Computed values

1. BaAgO2 in P4/mmm, #123: r2SCAN r2SCAN resistivity of a square wire of width 8 nm at 300 K, including any spin-orbit correction 23.1 uOhm cm, electron transport relaxation time τ_tr at 300 K (Drude model, r2SCAN, incl. any SOC correction) 11.5 fs, r2SCAN Ziman electron-phonon resistivity at 77 K, SOC-corrected where applicable 1.32 uOhm cm, bare plasma frequency from the r2SCAN functional, after any correction for spin-orbit effects 4.26 eV, temperature coefficient of the phonon-limited resistivity at 300 K (r2SCAN, with any spin-orbit correction) 0.446 % per K, ratio of the resistivity along the least conductive direction to that along the most conductive 113.23
2. chalcopyrite CuAlSe2, temperature: 300, mass of: Se, mass: 127.6: Boltzmann equation in r²SCAN, with Se's mass set to 127.6 Tr(κ_ph)/3 at T = 300 K from the phonon Boltzmann equation at the r2SCAN level, with one atomic species assigned a different mass 7.41 W/mK, lattice thermal conductivity along the most conductive direction at 300 K (BTE, r2SCAN, atomic mass of one element changed) 7.67 W/mK, minimum over directions of the lattice thermal conductivity κ_l at 300 K from r2SCAN Boltzmann transport with mass substitution on one element 7.28 W/mK, ratio of κ_ph along the most conductive direction to that along the least conductive at 300 K with one element assigned a different mass (Boltzmann transport, r²SCAN meta-GGA) 1.05, r2SCAN BTE isotope-pure κ_ph at T = 300 K, averaged over directions, with one element assigned a different mass 7.54 W/mK, mean phonon Γ/ω at 300 K (r2SCAN BTE, atomic mass of one species altered) 1.32 %
3. BaLaMgRuO6 in R3: r2SCAN density 6.52 g/cm3, signed distance to the hull of all other phases (positive above) 15 meV/atom, cohesive energy per atom 5.75 eV per atom
4. Ba3Cu2O5 in Immm: r²SCAN+U cell volume per atom 16.3 Å^3/atom
5. In4As3P in P-43m, (310) surface: r²SCAN+rVV10 surface formation energy 0.87 J m⁻²
6. Mg6Cu16Si7 in Fm-3m, #225: r2SCAN density 5.81 g/cm3, signed distance to the hull of all other phases (positive above) -13 meV/atom, cohesive energy per atom 3.82 eV per atom, electronic density of states at the Fermi level N(E_F) 0.19 per eV per atom [observed: density = 5.57 g/cm³ (Th6Mn23 type)]
7. ZnGaAlS4 in I-4, #82: r²SCAN+rVV10 density 3.35 g/cm3, signed distance to the hull of all other phases (positive above) 12 meV/atom, cohesive energy per atom 4.01 eV per atom
8. Li3InGe in R3m, #160: r²SCAN+rVV10 spin polarization of the current (negative for minority spin) 0.00 %, RMS Fermi velocity v_F,rms 5.87 10⁵ m/s, ω_p,min over all directions 2.38 eV, ρλ figure of merit 36.8 10⁻¹⁶ Ω m², ρλ along the best axis 32.5 10⁻¹⁶ Ω m², ρλ along the worst axis 50.0 10⁻¹⁶ Ω m²
9. Cu3VO4 in I-42m, #121: r²SCAN+U density 5.40 g/cm3, signed distance to the hull of all other phases (positive above) 6 meV/atom
10. Ba2Ca2Bi2S in I4/mmm, #139: HSE06 heat of formation -1.48 eV per atom
11. Si2ON2 in Cmc2_1, #36: r2SCAN density 2.80 g/cm3, signed distance to the hull of all other phases (positive above) -26 meV/atom, cohesive energy per atom 6.18 eV per atom [observed: density = 2.84 g/cm³ (sinoite, calculated from X-ray cell)]
12. Sc8C2N3 (3 1 1) in C2/m, #12: PBEsol surface formation energy 1.54 J m⁻²